{"compound": "amorphous oxide with a metal composition of In:Ga:Zn = 3:1:2", "system": "O atom (neighbours Ga at 1.82 Å (which has 4 O), Zn at 2.00 Å (3 O), In at 2.11 Å (5 O), Zn at 2.24 Å (6 O); 2.41 Å from the defect) at an O vacancy holding one H (charge -1; as H on metal; the missing O was bonded to 1 In and 2 Zn; nearest metals Zn at 1.8 Å, In at 1.9 Å, Zn at 1.9 Å, In at 3.1 Å and Ga at 3.5 Å)", "method": "r2SCAN ΔSCF", "remark": "not checked against measurements; a learned potential made the glass; it may ionize in a larger cell; metals trap two of the electrons, and in HSE06 such forms are almost never as stable as charge +1; without the cell's charged background, about 0.2 eV higher per unit of positive charge", "E_B(O 1s) − ⟨E_B(O 1s, defect-free film)⟩ [eV]": -0.16}